{"formula": "AlN(10-10), with one OH on each top Al and one H on each top N, after adsorbing 4.3 HCl per nm²", "case": "cell area 0.93 nm²", "xc": "r2SCAN+rVV10", "remark": "a rebuilt layer, which a real surface needn't reach; the starting surface has a lower form", "mean net Bader charge before modification, lifted surface Al atoms bonded to 1 added Cl atoms [e]": 2.52, "post-modification mean Bader charge, lifted surface Al bonded to 1 added Cl [e]": 2.56}
{"formula": "hydroxylated rutile SnO2(110), with 4.7 terminal OH and 4.7 bridging OH per nm², after adsorbing 1.6 HF per nm²", "case": "1.29 nm² cell", "xc": "r2SCAN+rVV10", "remark": "sensitive to the slab's thickness", "mean net Bader charge before modification, lifted surface O atoms bonded to 1 added H atoms [e]": -1.24, "post-modification mean Bader charge, lifted surface O bonded to 1 added H [e]": -1.23}